Compound & Symmetry & Method & Result \\
\hline
GaV$_4$Te$_4$Se$_4$ & F-43m, cubic & r²SCAN & second-order elastic constant C$_{11}$ 85.7 GPa; second-order elastic constant C$_{12}$ 35.5 GPa; second-order elastic constant C$_{44}$ 38.7 GPa \\
BaSr2Zn4 & Immm & r²SCAN & second-order elastic constant C$_{11}$ 33.0 GPa; second-order elastic constant C$_{12}$ 21.8 GPa; second-order elastic constant C$_{13}$ 22.9 GPa; second-order elastic constant C$_{22}$ 45.9 GPa; second-order elastic constant C$_{23}$ 25.3 GPa; second-order elastic constant C$_{33}$ 33.1 GPa \\
Zn$_2$CrN$_3$ & Cmc2$_1$, orthorhombic & r²SCAN & second-order elastic constant C$_{44}$ 59.3 GPa; second-order elastic constant C$_{55}$ 60.1 GPa; second-order elastic constant C$_{66}$ 62.9 GPa \\
Ti$_3$NiBi & P2$_1$/m, monoclinic & r²SCAN & second-order elastic constant C$_{11}$ 143 GPa; second-order elastic constant C$_{12}$ 82.9 GPa; second-order elastic constant C$_{13}$ 76.9 GPa; second-order elastic constant C$_{22}$ 150 GPa; second-order elastic constant C$_{23}$ 75.3 GPa; second-order elastic constant C$_{33}$ 175 GPa \\
Na5Fe3F14 & P21/c & r²SCAN+U & second-order elastic constant C$_{46}$ -0.6 GPa \\
GdCrOSe2 & C2/m & r²SCAN & second-order elastic constant C$_{46}$ 0.7 GPa \\
La3CoSi3 & C2/m & r²SCAN & second-order elastic constant C$_{11}$ 91.0 GPa; second-order elastic constant C$_{12}$ 45.7 GPa; second-order elastic constant C$_{13}$ 31.2 GPa; second-order elastic constant C$_{22}$ 123 GPa; second-order elastic constant C$_{23}$ 31.8 GPa; second-order elastic constant C$_{33}$ 139 GPa \\
La$_2$RuB$_{10}$ & Pbam, orthorhombic & r²SCAN & second-order elastic constant C$_{44}$ 116 GPa; second-order elastic constant C$_{55}$ 114 GPa; second-order elastic constant C$_{66}$ 202 GPa \\
C12H12AgN3O3S & P-1 & r²SCAN+rVV10 & second-order elastic constant C$_{24}$ -1.2 GPa; second-order elastic constant C$_{25}$ -1.1 GPa; second-order elastic constant C$_{26}$ -0.8 GPa; second-order elastic constant C$_{34}$ -0.4 GPa; second-order elastic constant C$_{35}$ 4.6 GPa; second-order elastic constant C$_{36}$ 0.4 GPa \\
CrZn7 & Fm-3m & r²SCAN & second-order elastic constant C$_{11}$ 135 GPa; second-order elastic constant C$_{12}$ 68.9 GPa; second-order elastic constant C$_{44}$ 51.3 GPa \\
Sb$_2$Se$_3$ & P2$_1$/m, monoclinic & r²SCAN+rVV10 & second-order elastic constant C$_{44}$ 31.5 GPa; second-order elastic constant C$_{55}$ 8.7 GPa; second-order elastic constant C$_{66}$ 12.1 GPa; second-order elastic constant C$_{15}$ -1.7 GPa; second-order elastic constant C$_{25}$ 0.8 GPa; second-order elastic constant C$_{35}$ 7.0 GPa \\
ZrF$_4$ & P-1, triclinic & r²SCAN & second-order elastic constant C$_{11}$ 173 GPa; second-order elastic constant C$_{12}$ 91.4 GPa; second-order elastic constant C$_{13}$ 35.4 GPa; second-order elastic constant C$_{22}$ 184 GPa; second-order elastic constant C$_{23}$ 48.8 GPa; second-order elastic constant C$_{33}$ 101 GPa \\